Computed values

At the MACE-MPA-0 (machine-learned potential) level, substitutional Cu on the Co site in D019 MoCo$_3$ (substituted fraction x = 1/18) shows a substitution energy of 0.59 eV. According to DFT (PBEsol), substitutional Ge on the Al site (next to 8 Al and 4 Ga) in GaAl (Pm) (substituted fraction x = 1/16) has a substitution energy of 0.24 eV. At the SCAN level, S substituting for N in rock-salt ZrN (Fm-3m) (1 in 16) (remark: doubtful: it includes the strain energy of another functional's geometry) shows a substitution energy of 2.41 eV. According to PET-OMat-S (machine-learned potential), substitutional Al on the Pb site in PTO (P$\bar{1}$) (substituted fraction x = 1/8) has a substitution energy of -2.43 eV. According to rev-vdW-DF2, substitutional Cl on the Se site (site 1 of 2) in Sn$_3$S$_2$Se$_4$ (P$\bar{3}$m1) (substituted fraction x = 1/16) has a substitution energy of -0.97 eV. According to r2SCAN+rVV10, substitutional Co on the Pt site (site 3 of 4) in Pt$_4$GeSi$_3$ (Pm) (substituted fraction x = 1/16) (remark: doubtful: it includes the strain energy of another functional's geometry) has a substitution energy of 0.37 eV. At the MACE-MPA-0 (machine-learned potential) level, substitutional Si on the Sb site in In$_4$SbP$_3$ (P$\bar{4}$3m) (substituted fraction x = 1/4) shows a substitution energy of 0.53 eV. At the DFT (PBEsol) level, Ag substituting for Cu in chalcopyrite CuInS2 (I-42d) (1 in 8) shows a substitution energy of 0.42 eV.